InScN2 (P3m1), at 6 GPa; RPBE; calculated VBM–CBM gap: 1.50 eV
TiNiGe (No. 62), +2.4% biaxial strain parallel to (010), zero out-of-plane strain; PET-OMAD-S (machine-learned potential); energy relative to the unstrained structure: 16.43 meV/atom; ⟨σ∥⟩ (tension positive): 7.736 GPa
InAlNSb (No. 156), ε_[0001] = +1%, uniaxial; PET-OMat-S (machine-learned potential); mean atomic volume: 22.3 Å3/atom
HfZrCN (No. 10), P2/m ordered phase, 25% dissimilar pairs; SevenNet-l3i5 (machine-learned potential); compression modulus: 233 GPa
CoCuAl4 (R-3m); PBE; cell parameter a: 4.052 Å; unit-cell edge length c: 19.85 Å; mass density: 4.067 g cm⁻³; mean distance to the closest neighbouring atom: 2.437 Å
BaSc2ZrO6 (No. 121); SevenNet-l3i5 (machine-learned potential); mean atomic volume: 13.3 Å3/atom
Pb2SnI6 (P3m1), +3% biaxial strain in the (0001) plane; PBE0@PBE; calculated VBM–CBM gap: 3.24 eV
KSrZrBiO6 (No. 216); SevenNet-0 (machine-learned potential); heat of formation: -2.20 eV atom⁻¹
Nb2CSb MAX phase; PBEsol; lowest zone-centre optic mode frequency (negative when imaginary): 85.17 1/cm
CaTi2SnO6 (No. 225); PBEsol (remark: without LO-TO splitting); ω_max(Γ): 850 1/cm
Al2GeSiO7 (No. 8), biaxially strained by -0.75% in the (001) plane; LDA; calculated VBM–CBM gap: 3.59 eV
MnN (I-4m2); PET-OMat-S (machine-learned potential); mean atomic volume: 10.0 Å3/atom
vacancy-ordered double perovskite Rb2PtBr6; PBE; isotropic shear modulus μ (Hill approximation): 5.17 GPa; E_Hill: 13.21 GPa; C11: 15.18 GPa; C12: 7.19 GPa; C44: 6.15 GPa
GeSi2N4 (No. 6), biaxially strained by -2.25% in the (010) plane; PET-OMAD-S (machine-learned potential); mean atomic volume: 10.7 Å3/atom
AlInN2 (No. 51); rev-vdW-DF2; mass density: 4.156 g cm⁻³; mean distance to the closest neighbouring atom: 1.868 Å; cell parameter a: 7.000 Å; b lattice parameter: 3.280 Å; unit-cell edge length c: 5.910 Å; mean distance between the indium site and the 3 closest atoms: 2.051 Å
MgZn3O4 (Amm2), -2.4% uniaxial strain along [010]; PBEsol (remark: without LO-TO splitting); ω_max(Γ): 550 1/cm